First-principles data

According to r²SCAN, CrRuFeGa (space group F-43m) has a reflectance at 589 nm of 60.27 %, a refractive index at 589 nm of 3.939, a refractive index at 193 nm of 1.217 and an extinction coefficient at 193 nm of 2.163.

At the rev-vdW-DF2 level, AuGeSb (space group F-43m) shows a reflectance at 589 nm of 66.02 %, a refractive index at 589 nm of 2.982, an extinction coefficient at 589 nm of 4.387, a refractive index at 193 nm of 0.735 and an extinction coefficient at 193 nm of 2.246.